DFT results

[DFT-PBEsol] AlAs3Ga2 (Cm): hole mass (harmonic mean over directions) = 0.117 m_e, energy relative to the Imm2 order = -0.276 meV/atom
[DFT-PBEsol] GeN2OSi (Cc), +2% uniaxial strain along [010], other dimensions held: electron effective mass = 0.42 electron masses